DFT results

| Compound | Space group | System | Theory | Remark | Result |
|---|---|---|---|---|---|
| titanium disilicide | Fddd, #70 | H atoms randomly occupying interstitial sites, N$_{defects}$/N$_{sites}$ = 2.9/100 | r2SCAN on PBEsol geometries | - | rough proportion of the projected density of states (PDOS) at the Fermi energy due to titanium 82 %; rough proportion of the projected density of states (PDOS) at the Fermi energy due to silicon 18 %; rough proportion of the projected density of states (PDOS) at the Fermi energy due to hydrogen 0.0 % |
| the reaction Ir(CH2CHCH2)3(g) + 9 O2(g) → Ir(s) + 9 CO2(g) + 15/2 H2(g) | - | - | ωB97M(2) with measured sublimation enthalpies | the same calculation in ωB97M-V missed its lab check | ΔH$_{rxn}$(298 K) -37.83 eV |
| amorphous In-Ga-Zn oxide (In:Ga:Zn = 1:3:2) | - | O atom (neighbours Zn at 1.90 Å (which has 4 O), Zn at 1.90 Å (5 O), Zn at 1.98 Å (4 O), Ga at 2.26 Å (5 O); 3.98 Å from the defect) with the most spin in its sphere at interstitial H (charge 0; as H on metal; nearest metals Zn at 1.6 Å, In at 2.2 Å, Ga at 2.5 Å, Ga at 3.1 Å and Ga at 3.2 Å) | r2SCAN | a learned potential made the glass; the structure isn't a minimum in HSE06; this form is never the stable one in HSE06 | ¹⁷O Fermi contact term -22.0 MHz; principal ¹⁷O hyperfine coupling constant of smallest magnitude 8.0 MHz; principal ¹⁷O HFCC (middle in magnitude) 8.4 MHz; ¹⁷O hyperfine tensor eigenvalue of greatest magnitude -82.3 MHz |
| chalcopyrite TlCuSe$_2$ | - | r2SCAN-relaxed structure | r2SCAN + Boltzmann transport with a constant mean free path | this method missed its lab check; its Fermi surface is small, so slight doping could change this greatly; it has a gap, or nearly one, in some functional, so may be no metal | Hall carrier concentration n$_H$ at 295 K (from the magnitude of the mean R$_H$) 0.00521 ×10²² cm⁻³; Hall mobility at 295 K normalized to a 1 nm mean free path 6.99 cm2/V·s |
| one Hf atom on free-standing graphene with a divacancy | - | where it lands | r2SCAN+rVV10 | this method missed its lab check | perpendicular distance from the mid-plane of the sheet 1.07 Å |
| bare Cu(111) | - | reaction HfI4 → HfI3* + I* at a full inhibitor layer of butanethiol (bound by BuSH → C4H9S* + ½ H2; 6.1 per nm²), 1.48 nm² cell, gas at 10 Pa | transition-state theory on r2SCAN+rVV10 | not checked against measurements; a higher saddle may lie on the way; a product has no bond to the surface, and might desorb; an inhibitor lifts off the surface, over an unknown barrier; an unconfirmed saddle; includes a rearrangement of the surface; the inhibitors move aside, over an unknown barrier; with estimated vibrations | log10 of the site-normalized net reaction rate in s⁻¹ at 150 °C, with competing channels neglected -21.2; log10 of the site-normalized net reaction rate in s⁻¹ at 250 °C, with competing channels neglected -17.4; log10 of the site-normalized net reaction rate in s⁻¹ at 350 °C, with competing channels neglected -14.8 |
| H$_2$S on 1 ML H-capped Ge(110) (one H atop each top Ge) | - | intact molecule, surface coverage 0.74 nm^-2 | RPBE-D3//r2SCAN+rVV10 | not checked against measurements | ΔE$_{ads}$ (negative means binding) -0.17 eV |
| a-InGaZnO$_4$ (6.9 OH/nm²) | - | F atom (bonded to Si; F-Si 1.63 Å; one of 2 alike) of intact adsorbed SiF4, adsorbate coverage of 0.86 per nm² | HSE06 ΔSCF on r2SCAN+rVV10 geometries | not checked against measurements; one small patch, and a learned potential made the glass; the surface is metastable, as it has a lower form; a bond of the surface opens | ΔBE(F 1s) vs. F bonded to Si in SiF$_4$(g) -4.03 eV |
| a-SiO$_2$ (4.1 OH/nm²) | - | reaction Mo(CO)6 → Mo(CO)5* + CO at a full inhibitor layer of trimethoxy(propyl)silane (bound by Si(nPr)(OMe)3 + H* → SiC5H13O2* + CH4O; 2.8 per nm²), simulation cell cross-section 1.45 nm² | rev-vdW-DF2//r2SCAN+rVV10 | not checked against measurements; from a constrained structure, not a true saddle; one patch of a glass that a learned potential made; the slab has a lower form | transition-state energy relative to the separated reactants 3.56 eV; energy barrier with respect to the adsorbed state 4.01 eV; ΔE‡ shift of the TS level by the inhibitor (inhibited − uninhibited, best site on each) 3.04 eV |
| the gas-phase dissociation BOF → BF + O | - | - | ωB97M-V//ωB97X-D3(BJ) | not checked against measurements | bond cleavage energy at 0 K 7.36 eV |
| wurtzite gallium(III) nitride | P6$_3$mc, #186 | P–F complex (P$_{\mathrm{N}}$–F$_{\mathrm{i}}$), charge +1, atom: F with 1 P at 1.68 Å and 1 Ga at 1.94 Å, part of the defect | PBEsol ΔSCF on r2SCAN geometries | such values missed their lab check, which had only other elements | F 1s XPS chemical shift vs. F on the N site (q = +2) -0.03 eV |
| second TS in the aqueous Si-O bond-breaking reaction between HF and the SiF$_3$-OSi(OSiH$_3$)$_3$ cluster model of SiO$_2$ | - | 3 further explicit waters, etchant at 1 mol/L, associative path; at this point: Si-O forms | B3LYP-D4/C-PCM | - | distance between the central Si and the leaving O 1.697 Å; unsigned wavenumber of the imaginary mode 62 1/cm; silicon–oxygen separation along the forming bond 2.819 Å; angle of the bond being formed to the leaving-group bond 78 degrees |
| non-crystalline HfO$_2$ layer over a non-crystalline In$_3$GaZn$_2$O$_8$ underlayer | - | In atom (bonded to 5 O at 2.09 to 2.18 Å; 1.5 Å into the amorphous In3GaZn2O8 from the interface) in a stack | r2SCAN ΔSCF on HSE06 geometries | atoms' shifts narrowly missed their lab check; one small model of the interface | In 3d chemical shift from the average binding energy in the bulk-like region of the amorphous In$_3$GaZn$_2$O$_8$ 0.02 eV |
| the aqueous cleavage of the Si-H bond of Si(OSiH3)3-H (a cluster model of silicon's native oxide) by water (helped by HF) | - | 3 further explicit waters, etchant at 1 mol/L, associative path | PBE0-D3(BJ)/SMD//B3LYP-D4 | this method missed its lab check; the change with temperature is unreliable | lg(k/s⁻¹) per bond from Eyring theory at 80 °C and c(etchant) = 1 mol/L -5.1 |
| OsSi | Pm-3m | interstitial Cl | r2SCAN | not checked against measurements; may not be converged with the cell's size | defect formation energy relative to the lowest-energy Cl site at the Os-rich limit where a native defect becomes spontaneous 5.34 eV; defect formation energy relative to the lowest-energy Cl site at the Si-rich limit where a native defect becomes spontaneous 5.41 eV; relative formation energy of Cl (most stable site = 0) at chemical potentials midway between the two limits 4.61 eV |
| [Cr(OH)$_3$(H$_2$O)$_3$] in water | - | octahedral quartet, three unpaired electrons | ωB97M-V/SMD//B3LYP-D4 with 12 explicit outer waters | - | average total charge on the outer waters (IAO analysis) -0.12 e |
| AlH$_2$Cl_ad → AlH$_2$_ad + Cl_ad on Al-terminated γ-TiAl (110) | - | - | harmonic transition-state theory on optB88-vdW//rev-vdW-DF2 | the same calculation in rev-vdW-DF2 missed its lab check on barriers | lg(k$_{rev}$/s⁻¹) at 300 °C, site-normalised, unit coverages 11.8; log₁₀ of the surface reaction probability per collision from the gas phase at 300 °C 0.0 |
| NH$_2$-terminated AlN(0001) with NH$_3$ replacing NH$_2$ on one in four of the top Al atoms | - | surface N atom (bonded to 3 H and Al; donating 2 H bonds to N, donating an H bond to O; 0.1 Å below the adsorbate-free surface's top heavy atom) beside reacted hexafluoroacetylacetone (enol) (split into C5HF6O2 (with no bond to the surface) and H (on N)), adsorbate coverage of 1.00 per nm² | r2SCAN+rVV10 | the slab has an unscreened polarization field; other products may be lower | distance from N to its nearest bonded H neighbour 1.02 Å; N-H bond length (max) 1.05 Å; N-Al bond distance 1.92 Å; H-to-acceptor separation in the shortest hydrogen bond donated to nitrogen 1.81 Å; hydrogen-bond distance from the donated H to the O acceptor 1.74 Å |
| tetragonal (P42/nmc) Hf0.5Zr0.5O2 with Al on 6.25% of the cation sites and compensating vacancies on 1.56% of the O sites | - | clamped to the polar phase's (111) plane at -3% biaxial strain, in its own lowest orientation, one quasi-random Hf15Zr15Al2O63 cell | r2SCAN+rVV10 | the tetragonal cell is distorted, and is tetragonal only on average | average Bader charge of Al 2.59 e; average Bader charge of Hf 2.72 e; average Bader charge of Zr 2.68 e; average Bader charge of O -1.37 e |
| the reaction Al(CH3)3* → Al(CH3)2* + CH3* on Al/Ni-terminated NiAl(110) precovered with 3.7 (Cp) per nm² | - | 1.64 nm² cell | rev-vdW-DF2 | this method missed its lab check on clean surfaces' barriers; the barrier may be too high, as the path starts above the reactants' lowest state; the saddle has no imaginary mode on a rigid slab; the saddle is mainly another motion than the bond's breaking; it binds differently on the clean surface; the clean surface's cell may differ in width | E$_{TS}$(covered) − E$_{TS}$(clean), both relative to the gas phase 1.35 eV |
| gas-phase oxidative addition of HCl to PtCl2(CO)2 to form PtHCl3(CO)2 | - | - | transition-state theory with Eckart tunneling on PW6B95-D3(BJ)//ωB97X-D3(BJ) | the same calculation in ωB97M-V missed its lab check on rates; may be far slower at low pressure | log10 of the bimolecular rate constant in cm³/(molecule·s) at 100 °C (high-pressure limit) -41.7; log10 of the bimolecular rate constant in cm³/(molecule·s) at 200 °C (high-pressure limit) -35.7; log10 of the bimolecular rate constant in cm³/(molecule·s) at 300 °C (high-pressure limit) -31.8; log10 of the bimolecular rate constant in cm³/(molecule·s) at 400 °C (high-pressure limit) -29.0 |
| OH⁻-induced splitting of Si(OSiH$_3$)F$_2$-OSiH$_3$ (SiO$_2$ model cluster) at its Si–O bond under aqueous conditions | - | 3 additional explicit H₂O, etchant at 1 mol L⁻¹, associative reaction path | PBE0-D3(BJ)/SMD//B3LYP-D4 | this method missed its lab check; the change with temperature is unreliable | lg(k/s⁻¹) per bond from Eyring theory at 80 °C and c(etchant) = 1 mol/L 3.6 |
| amorphous Ga2O3 | - | Ga atom (bonded to 4 O; 3.53 Å from the defect) at an O vacancy (charge +2; the missing O was bonded to 3 Ga; nearest metals Ga at 1.7 Å, Ga at 2.0 Å, Ga at 2.0 Å, Ga at 3.0 Å and Ga at 3.5 Å) | LAK on r2SCAN geometries | such values missed their lab check; a learned potential made the glass; includes a lasting rearrangement of the glass | quadrupole interaction constant C_Q of the ⁷¹Ga nucleus 23.8 MHz |
| SiClF$_3$(ads) → SiF$_3$(ads) + Cl(ads) on Si-terminated IrSi(011) (axes b < a < c) | - | - | optB88-vdW//rev-vdW-DF2 | the same calculation in rev-vdW-DF2 missed its lab check | forward activation barrier from the adsorbed reactant 0.64 eV; E$_{TS}$ relative to the gas-phase reactant 0.25 eV |
| gaseous MoOS2 | - | name: oxodisulfidomolybdenum | binary-encounter-Bethe (BEB) theory on Hartree-Fock orbitals with an ωB97M-V threshold | not checked against measurements; Hartree-Fock's electronic state may differ from DFT's | maximum total ionisation cross section by electron impact 12.6 Å²; E(σ$_{max}$) for electron-impact ionization 68 eV |
| zinc-blende boron monophosphide | F$\bar{4}$3m, #216 | interstitial O atom (O$_{\mathrm{i}}$), uncharged defects, concentration 1×10^20 cm^-3 | r2SCAN + T-matrix and Boltzmann transport | this method missed its lab check; rough, as an atom is too loosely held to be harmonic | drop in κ$_{lat}$ at T = 300 K 49 %; defect contribution to the thermal resistivity at 300 K 2.1 m K/kW |
| amorphous In-Zn oxide (In:Zn = 1:1) | - | In atom (with a share of the trapped electrons; neighbours O at 2.18, 2.26, 2.26, 2.34 and 2.43 Å; nearest metal In at 2.80 Å; 2.59 Å from the defect) at interstitial H (charge -1; as a hydroxyl; nearest metals In at 2.6 Å, In at 2.6 Å, Zn at 2.7 Å, In at 2.7 Å and Zn at 2.7 Å) | HSE06 on r2SCAN geometries | such values missed their lab check, which had only other elements; a learned potential made the glass; the structure isn't a minimum in HSE06; it may ionize in a larger cell; metals trap two of the electrons, and in HSE06 such forms are almost never as stable as charge +1; includes a lasting rearrangement of the glass | C_Q(¹¹⁵In) 302 MHz; electric field gradient asymmetry parameter 0.20 |
| an isolated pair of neutral Rb and Sr atoms | - | lowest electronic state found, relative to the separate atoms | scalar-relativistic LDA | not checked against measurements | pair interaction energy at an interatomic distance of 0.7 Å 700.6 eV; pair interaction energy at an interatomic distance of 0.8 Å 443.5 eV; pair interaction energy at an interatomic distance of 0.9 Å 294.0 eV; pair interaction energy at an interatomic distance of 1 Å 199.5 eV; pair interaction energy at an interatomic distance of 1.1 Å 138.2 eV; pair interaction energy at an interatomic distance of 1.2 Å 97.07 eV |
| cubic diamond (carbon) | - | substitutional Mo dopant (Mo$_{\mathrm{C}}$), total magnetic moment 0 μB for q = +2 and 1 μB for q = +1 | DD-r2SCAN | - | configuration coordinate displacement ΔQ for the +2/+1 transition 5.49 amu^½ Å; largest atom displacement on changing charge state, +2/+1 0.53 Å |
| interstitial H near the Al$_2$O$_3$/Al$_{0.25}$Ga$_{0.75}$N(0001) interface | - | 4.6 Å into the Al0.25Ga0.75N from interface 1, the Ga face, (0001), of Al0.25Ga0.75N against Al2O3, bonded to 1 N at charge +1, bonded to 1 Al + 2 Ga at charge -1, Fermi level at the VBM of Al0.25Ga0.75N, against H2 molecules | HSE06 | one site in one model; its depth differs with its charge; not checked against measurements | formation energy for a defect charge of -1 4.96 eV |
| dissociative attachment process e + PbI$_4$ → I⁻ + PbI$_3$ in the gas phase | - | - | B2GP-PLYP-D3(BJ)//ωB97X-D3(BJ) | not checked against measurements | thermodynamic threshold (T = 0 K) -1.33 eV |
| amorphous Si3N4 with 4.3 NH2 and 4.3 NH per nm² | - | reaction NH2* + OctSH → C8H17S* + NH3 (OctSH = 1-octanethiol), 2.33 nm² cell | r2SCAN+rVV10 | its edge-sharing tetrahedra may be unusually reactive; one patch of a glass that a learned potential made; the slab has a lower form | final-state (FS) bond length of the new Si–S bond 2.16 Å |